Calculated properties

We ran r2SCAN on Sr3GaAlSi2 [Imm2] and found that its average volume of strontium atoms by Bader partitioning is 21.5 Å^3, its average volume of gallium atoms by Bader partitioning is 28.9 Å^3, its average volume of aluminum atoms by Bader partitioning is 17.0 Å^3 and its average volume of silicon atoms by Bader partitioning is 40.8 Å^3.
We ran r2SCAN on Y6Ir2O [P21/c] and found that its average volume of yttrium atoms by Bader partitioning is 19.5 Å^3, its average volume of iridium atoms by Bader partitioning is 40.7 Å^3 and its average volume of oxygen atoms by Bader partitioning is 14.1 Å^3.
We ran r²SCAN+rVV10 on K3La2CeSe6 [C2/m] and found that its average volume of potassium atoms by Bader partitioning is 21.8 Å^3, its average volume of lanthanum atoms by Bader partitioning is 22.3 Å^3, its average volume of cerium atoms by Bader partitioning is 21.6 Å^3 and its average volume of selenium atoms by Bader partitioning is 41.2 Å^3.
When HgGaAlTe2Se2 [C2] is calculated with r²SCAN+rVV10, the average volume of mercury atoms by Bader partitioning is 27.6 Å^3, the average volume of gallium atoms by Bader partitioning is 16.4 Å^3, the average volume of aluminum atoms by Bader partitioning is 7.4 Å^3, the average volume of tellurium atoms by Bader partitioning is 40.5 Å^3 and the average volume of selenium atoms by Bader partitioning is 34.6 Å^3.